First-principles data

Within ωB97X-D3(BJ), the transition state of the gas-phase ligand exchange Ir(acac)(cod) + Al(CH3)2Cl → Ir(cod)Cl + Al(acac)(CH3)2 (singlet path, step 2 of 2; acac: acetylacetonate, cod: 1,5-cyclooctadiene) is found to have an Al-O bond distance (bond that forms during the reaction) of 1.85 Å and a Mayer bond order of the Al–O bond formed in the reaction of 0.81.
Within HSE06//r²SCAN+rVV10, the reaction HF(g) → HF(surface, split or whole) on fluorinated bixbyite Y2O3(111), with 3.1 bridging F per nm², after adsorbing 3.1 HF per nm² (1.94 nm² cell) (remark: not checked against measurements; a rebuilt layer, which a real surface needn't reach) is found to have an average reaction energy from zero to this coverage of -2.12 eV and an average reaction energy from 2.1 per nm² to this coverage of -2.09 eV.
the first transition state in the aqueous cleavage of the Si-N bond of SiF3-NHBH2 (a cluster model of SiBN) by H3PO4 (3 further explicit waters, etchant at 1 mol/L, associative path; at this point: Si-O forms) was studied in B3LYP-D4/C-PCM, where its internuclear distance of the scissile Si–N bond to the leaving group equals 1.707 Å, its abs(ν_imag) equals 102 cm⁻¹, its d(Si–O) of the forming bond equals 2.304 Å and its entering group–reaction centre–leaving group angle equals 83 deg.
Within ωB97M-V/SMD//B3LYP-D4, the aqueous cleavage of the Si-P bond of SiH2(OH)-PH2 (a cluster model of phosphorus-doped silicon) by F⁻ with NH4⁺ (3 further explicit waters, etchant at 1 mol/L, its parts already together, associative path) (remark: this method missed its lab check; the change with temperature is unreliable) is found to have a ΔG‡ at 80 °C (maximum rise in G from the reactants or any prior minimum) of 52.2 kJ/mol and a log10 of the pseudo-first-order Eyring rate constant per bond in s⁻¹ at 80 °C and 1 mol/L preassociated etchant of 5.1.
Within ωB97X-D3(BJ), the gas-phase reaction SiHCl3 + PH3 → PH2SiCl3 + H2 is found to have a ΔS_r(T = 298 K, P = 1 bar) of -22.1 J/(mol K) and a zero-point energy correction to the reaction enthalpy of -11.8 kJ/mol.
An O atom (neighbours Zn at 1.82 Å (which has 3 O), Zn at 1.98 Å (4 O), Zn at 2.03 Å (4 O), Zn at 2.03 Å (4 O); 3.03 Å from the defect) at an O vacancy (charge +2; the missing O was bonded to 5 Zn; nearest metals Zn at 2.3 Å, Zn at 2.3 Å, Zn at 2.4 Å, Zn at 2.6 Å and Zn at 2.7 Å) in amorphous Ga-Zn-O with Ga:Zn = 1:5 was studied in r²SCAN (remark: not checked against measurements; a learned potential made the glass; includes a lasting rearrangement of the glass; without the cell's charged background, about 0.2 eV higher per unit of positive charge; with the core hole its sign may differ), where its O 1s binding energy shift in the initial-state approximation, relative to the O mean in the pristine film equals 0.75 eV and its initial-state ΔBE(O 1s) vs. the same atom without the defect equals 0.58 eV.
Within HSE06 ΔSCF on r²SCAN geometries, a lithium–hafnium defect pair (Li_Al–Hf_Al) in aluminum nitride (AlN) (charge -1, atom: Hf with 5 N at 1.96 to 2.76 Å, part of the defect) (remark: such values missed their lab check, which had only other elements; the frozen core may make Hf's shifts 10 to 20% too large) is found to have a Hf 4f core-level shift with respect to Hf_Al in the +1 charge state of -1.26 eV.
A Cl atom (in Cl3Si; bonded to Si) of reacted SiCl4 (split into Cl3Si (on Cu) and Cl (on Cu)) on clean Cu(100) (coverage 0.99 per nm²) was studied in r²SCAN ΔSCF on r²SCAN+rVV10 geometries (remark: not checked against measurements; other products may be lower), where its Cl 2p3/2 BE shift (after adding the work function of the surface without adsorbates, reference: Cl attached to Si in SiCl4 vapor) equals -2.85 eV, its Cl 2p3/2 BE shift, initial-state part (adsorbate-free surface WF added, reference: Cl bonded to Si in gas-phase SiCl4) equals -0.58 eV and its electronic relaxation part of the work-function-corrected chlorine 2p3/2 XPS shift vs. Cl attached to Si in SiCl4 vapour (Φ of the adsorbate-free surface added) equals -2.27 eV.
An osmium-for-aluminum substitution (Os_Al) in sapphire (alumina) (charge +2, spin 3/2, about C3 symmetry, nucleus: O with 3 Al at 1.90 to 2.07 Å and 1 Os at 1.91 Å, 1.91 Å from the atom with the most spin, mean of 3 alike) was studied in HSE06, where its a_iso(¹⁷O) equals -4.35 MHz, its A_dip(¹⁷O) (A∥ = A_iso + 2A_dip) equals 5.11 MHz, its oxygen-17 quadrupole coupling constant (QCC) equals -3.67 MHz, its quadrupole asymmetry parameter equals 0.64, its spin density integrated over the atom's Voronoi cell equals 0.176 electrons and its N_s↑ − N_s↓ in the atom's PAW sphere equals 0.002 electrons.
C on Si's site near the interface of SiO2 on the polar faces of 4H-SiC (model 3) (1.6 Å into the 4H-SiC from interface 2, the C face, (000-1), of 4H-SiC against SiO2, at a site bonded to 4 C) was studied in TASK (remark: one site in one model; includes a wider rearrangement of the stack; the same calculation in HSE06 missed its lab check), where its defect level (0/-2) above E_V of 4H-SiC equals 2.86 eV.
Within HSE06 on r²SCAN geometries, a Ga atom (bonded to 4 O; 2.80 Å from the defect) at interstitial H (charge +1; as a hydroxyl; nearest metals Ga at 2.4 Å, Ga at 2.4 Å, Ga at 2.8 Å, Zn at 2.9 Å and Ga at 3.0 Å) in amorphous Ga-Zn-O with Ga:Zn = 5:1 (remark: such values missed their lab check; a learned potential made the glass) is found to have a quadrupole interaction constant C_Q of the ⁷¹Ga nucleus of -18.6 MHz.
H2O* on Si-terminated PtSi(011) (b < a < c) at a preadsorbed Si coverage of 15.8 nm⁻² (1.58 nm² cell) was studied in r²SCAN+rVV10//rev-vdW-DF2 (remark: the same calculation in rev-vdW-DF2 missed its lab check on clean surfaces; the surface itself rearranges; the search may have missed a lower arrangement of the layer), where its ΔE_ads (negative for stable adsorption) equals -0.30 eV and its change in adsorption energy relative to the clean surface (positive = weaker binding) equals 0.41 eV.